DFT results

| Crystal | Space group | Method | Result |
|---|---|---|---|
| AgAu₂Sn | Fm3̄m, cubic | r²SCAN | first-neighbor distance r(Au–Ag) 2.93 angstrom; first-neighbor distance r(Au–Sn) 2.93 angstrom |
| Ag4Zn | Immm | r²SCAN | optical dielectric constant (real part, 633 nm) -17; imaginary relative permittivity (2nk) at 633 nm 3.8 |
| Cu2InSnS4 | I-42m | r²SCAN | avg. Bader charge (Cu) 0.54 e; avg. Bader charge (In) 1.28 e; avg. Bader charge (Sn) 1.20 e; avg. Bader charge (S) -0.89 e |
| B₂ClLaO₄ | P1̄, triclinic | r²SCAN | G 36.7 GPa; E 95.3 GPa; Poisson ratio 0.30; density ρ 3.98 g/cm³; K 72.4 GPa; universal elastic anisotropy index 3.1 |